Within HISS, the (001) perovskite PbCaO3 surface (8.5-Å-thick slab) (remark: doubtful: it includes the strain energy of another functional's geometry) is found to have an E_surf of 1.11 J/m².

Pd5Ta (P2/m, No. 10) was studied in DFT (r2SCAN), where its calculated Eg equals 0.00 eV.

the (110) In5YCa4 surface (P4/mmm, No. 123) (8.0-Å-thick slab) was studied in DFT (LDA) (remark: doubtful), where its electronic DOS in a window of about ±0.2 eV centered on the Fermi energy equals 0.800 states/eV per atom.

Within DFT (PBEsol), Co3Ag3Cu (R3m) is found to have a length of lattice vector a of 2.667 angstrom and a c of 45.65 angstrom.

A slab cut parallel to the (110) plane of AlPt2Ti (roughly 8 Å in thickness, outermost Al sites occupied by In) was studied in hybrid DFT (HSE06) (remark: doubtful), where its electron work function equals 4.42 eV.

Ba2CP2Br2 (C2/m, No. 12) was studied in DFT (r2SCAN), where its density equals 3.603 g cm⁻³, its average distance from each atom to its closest neighbor equals 2.520 angstrom, its length of lattice vector a equals 9.343 angstrom, its b-axis lattice constant equals 5.585 angstrom, its c equals 9.259 angstrom and its conventional unit cell angle β equals 104.0 deg.

Within DFT (r2SCAN), the (11-20) SnBa2Te3 surface (P-3m1, No. 164) (7.1-Å-thick slab) is found to have an E_surf of 0.52 J/m².

NbTa4Hf2C7 (I4mm, No. 107) was studied in hybrid DFT (HSE06), where its electronic DOS in a window of about ±0.4 eV centered on the Fermi energy equals 0.237 states/eV per atom.

AlTaSeS3 (C2/m) was studied in rev-vdW-DF2 (remark: doubtful: the cell and its end members may not have kept one structure), where its alloy formation enthalpy from the P2/m parent compounds AlTaS4 and AlTaSe4 equals 0.578 meV atom⁻¹.

P substituting for O (site 2 of 8) in Na3HS2O8 (P21/c) (1 in 32) was studied in DD-RSH-CAM, where its calculated widest band gap in the vicinity of the Fermi level equals 6.088 eV, its calculated E_LUMO − E_HOMO equals 6.088 eV, its cell spin magnetic moment equals 1 μ_B and its maximum site-projected spin moment equals 0.422 μ_B.

the (100) Sn3Ru4Sc surface (I4/mmm, No. 139) (11.2-Å-thick slab) was studied in PET-OMat-S (machine-learned potential), where its E_surf equals 1.46 J/m².

Ti6C3S2 (C2/m, No. 12) was studied in DFT (PBEsol), where its V/N equals 12.8 Å^3/atom.